First-principles data

formula & symmetry & case & theory & result \\
\hline
Ge & Fd3̄m, no. 227 & substitutional Si on the Ge site at the 30° Shockley partial dislocation, Burgers vector 1/6⟨112⟩, line along ⟨110⟩, glide plane (111), core structure: glide set, with its core atoms paired along the line, one defect per 16.1 Å of line & r2SCAN & nearest-neighbour distance of Si in the bulk, charge state 0 2.42 Å; net charge on the silicon atom from Löwdin population analysis, for the bulk defect with total charge 0 0.13 e; relaxation volume Ω_rel in the bulk for charge state 0 -3.3 Å³ \\
Al & Fm-3m & Si on Al's site at the 1/2⟨110⟩ edge dislocation, Burgers vector 1/2⟨110⟩, line along ⟨112⟩, glide plane (111), one defect per 9.8 Å of line & PBEsol & shortest interatomic distance to Si in the bulk crystal 2.82 Å; Löwdin partial charge of Si in bulk material 0.05 e \\
Cu & Fm3̄m, no. 225 & Si solute substituting for Cu at the edge dislocation with Burgers vector 1/2⟨110⟩, b = 1/2⟨110⟩, line direction ⟨112⟩, slip plane (111), defect spacing of 8.7 Å along the line & PBEsol & distance between Si and its closest neighboring atom at the core 2.37 Å; q_Löwdin(Si) at the dislocation core -1.06 e; distance of the lowest-energy site from the dislocation core centre 2.6 Å; percentage excess in Voronoi volume at its preferred site in the pristine core -2.2 % \\
As1 Ga1 & F4̄3m, no. 216 & substitutional Si on the As site at the As-core vacancy-type Frank partial, (111) stacking fault bounded by a 1/3⟨111⟩ partial running along ⟨110⟩, minimum-energy core found, linear defect density 1 per 16.0 Å & r2SCAN & nearest-neighbour distance of Si in the bulk, charge state -1 2.37 Å; net charge on the silicon atom from Löwdin population analysis, for the bulk defect with total charge -1 -0.07 e \\